First-principles data

At the hybrid DFT (HSE06) level, La4Sc3InO12 (P-1, no. 2) (remark: doubtful: it includes the strain energy of another functional's geometry) shows an energy relative to the composition-weighted average of LaInO3 and LaScO3 in their Pnma forms of 0.469 meV per atom.